Calculated properties

PET-OMat-S (machine-learned potential) gives a neutral Rb vacancy (site 3 of 3) in Rb₂Zr₃OF₁₂ (R-3m, no. 166) (vs. pure elements, 36 atoms/cell) an E_f of 5.49 eV.

PET-OMAD-S (machine-learned potential) predicts that a neutral C vacancy in Ge₇C (P-43m, no. 215) (32-atom host supercell, C-rich regime) has an E_f of -0.23 eV.

PBE+D3(BJ) gives neutral antisite Te on the Ge sublattice in α-gallium germanium telluride (vs. pure elements, 24 atoms/cell) an E_f of 1.37 eV.

MACE-MPA-0 (machine-learned potential) predicts that a neutral As vacancy (next to 1 Ga and 3 In) in CuPt-type In₀.₅Ga₀.₅As (vs. pure elements, 28 atoms/cell) has an E_f of 1.58 eV.

PBEsol predicts that neutral antisite Y on the Ag sublattice in CsCl-type AgY (32-atom host supercell, Y-rich regime) has an E_f of 1.13 eV.

SevenNet-l3i5 (machine-learned potential) gives a neutral O vacancy (next to 1 Al and 2 Nb) in AlNbO4 (Cmmm) (under +2% of biaxial strain in the (001) plane ({001} on the underlying tetragonal axes), 24-atom cell, from the pure elements) an E_f of 4.32 eV.

PBE predicts that a neutral Na-on-Pd antisite in NaPd3O4 (Pm-3n) (32-atom cell, from the pure elements) has an E_f of -0.30 eV.

PBEsol gives a neutral O vacancy (site 2 of 2) in HInO₂ (Pmn2₁, no. 31) (vs. pure elements, 32 atoms/cell) an E_f of 4.12 eV.

PBEsol gives a neutral Sn vacancy in Fe₃Sn (Fm-3m, no. 225) (32-atom host supercell, Sn-rich regime) an E_f of 0.70 eV.

LDA predicts that a neutral Li vacancy (next to 8 Li) in β-trilithium antimonide (32-atom host supercell, Li-rich regime) (remark: doubtful) has an E_f of 1.09 eV.

PBE gives neutral antisite Cd on the Hg sublattice in Cd₂HgSeTe₂ (P3m1, no. 156) (vs. pure elements, 24 atoms/cell) an E_f of -0.60 eV.

PET-MAD-S 1.6 (machine-learned potential) gives a neutral Pt vacancy in L10 PtPd (P4/mmm, no. 123) (biaxially strained by -0.5% in the (001) plane, supercell of 32 atoms, palladium-rich) an E_f of 1.11 eV.

r2SCAN predicts that a neutral Zn-on-Au antisite in B2 AuZn (Pm-3m) (32-atom cell, Zn-rich) has an E_f of 0.05 eV.

r2SCAN predicts that a neutral Se interstitial in Ti₅Se₄ (I4/m, no. 87) (27-atom host supercell, Ti-rich regime) has an E_f of 5.62 eV.

GFN1-xTB (tight binding) gives a neutral lattice vacancy in palladium (Fm-3m, no. 225) (vs. pure elements, 27 atoms/cell) an E_f of 0.86 eV. Experiment gives Pd (fcc, Fm-3m) a vacancy formation energy of 1.85 eV.

LDA predicts that neutral antisite Cd on the Zn sublattice (site 3 of 4) in ordered Cd₀.₂Zn₀.₈S₀.₈Se₀.₂ (Cm, no. 8) (vs. pure elements, 30 atoms/cell) (remark: doubtful: it includes the strain energy of another functional's geometry) has an E_f of 0.02 eV.

PET-MAD-S 1.6 (machine-learned potential) gives neutral antisite W on the Nb sublattice in NbWS₄ (P-6m2, no. 187) (vs. pure elements, 24 atoms/cell) (remark: doubtful: it includes the strain energy of another functional's geometry) an E_f of 0.68 eV.

LAK gives neutral antisite Sb on the P sublattice in ordered AlP₀.₂As₀.₆Sb₀.₂ (R3m, no. 160) (vs. pure elements, 40 atoms/cell) (remark: doubtful: it includes the strain energy of another functional's geometry) an E_f of 1.55 eV.

r2SCAN+rVV10 predicts that a neutral S vacancy (site 3 of 4) in ordered W₀.₅Mo₀.₅S₂ (P-3m1, no. 164) (vs. pure elements, 36 atoms/cell) (remark: doubtful: it includes the strain energy of another functional's geometry) has an E_f of 3.44 eV.

PBEsol gives neutral interstitial H in Mg₂TiSnO₆ (R3, no. 146) (vs. pure elements, 40 atoms/cell) an E_f of 1.35 eV.

r2SCAN+D3(BJ) gives a neutral Li vacancy (14-fold site) in alpha-LiH2N (I-4) (32-atom cell, from the pure elements) (remark: doubtful: it includes the strain energy of another functional's geometry) an E_f of 3.78 eV.

PBE predicts that a neutral Ge vacancy in GeSi₂N₄ (Cc, no. 9) (vs. pure elements, 28 atoms/cell) (remark: doubtful: it includes the strain energy of another functional's geometry) has an E_f of 7.28 eV.

PBE gives a neutral Ba vacancy in barium metastannate (Cmmm, no. 65) (30-atom supercell at -1.2% equibiaxial strain parallel to (110), pure elements as reservoirs) an E_f of 8.56 eV.

PET-OMat-S (machine-learned potential) predicts that a neutral N vacancy in ordered W₀.₅Mo₀.₅N (P6₃/mmc, no. 194) (vs. pure elements, 32 atoms/cell) has an E_f of 1.00 eV.

MACE-MPA-0+D3(BJ) (machine-learned potential) predicts that a neutral S vacancy (site 1 of 3) in ordered MoS₀.₇₅SeTe₀.₂₅ (P3m1, no. 156) (vs. pure elements, 48 atoms/cell) has an E_f of 3.35 eV.

SCAN predicts that a neutral Rh vacancy in RuRhAl (I4mm, no. 107) (vs. pure elements, 27 atoms/cell) (remark: doubtful: it includes the strain energy of another functional's geometry) has an E_f of 2.12 eV.

SevenNet-l3i5 (machine-learned potential) gives a neutral F interstitial in Ga2AlP3 (P3m1) (24-atom cell, from the pure elements) an E_f of -2.27 eV.

r2SCAN predicts that a neutral As vacancy (site 5 of 5) in Ga₅AlPAs₅ (Pm, no. 6) (vs. pure elements, 24 atoms/cell) (remark: doubtful: it includes the strain energy of another functional's geometry) has an E_f of 3.77 eV.

MACE-MPA-0 (machine-learned potential) gives a neutral Al vacancy (site 2 of 2) in InAl3P4 (I-42m) (32-atom cell, from the pure elements) an E_f of 3.99 eV.

r2SCAN+D3(BJ)-ATM gives neutral interstitial Cu in thorium oxide sulfide (P4/nmm, no. 129) (vs. pure elements, 24 atoms/cell) an E_f of 2.23 eV.

PET-OMAD-S (machine-learned potential) predicts that a neutral Se-on-S antisite in Pt3S2Se4 (C2/m) (27-atom cell, from the pure elements) (remark: doubtful: it includes the strain energy of another functional's geometry) has an E_f of 0.01 eV.

PBE gives neutral antisite Sn on the Si sublattice (site 3 of 3) in ordered Sn₀.₅GeSi₁.₅N₄ (Pm, no. 6) (vs. pure elements, 28 atoms/cell) an E_f of 3.13 eV.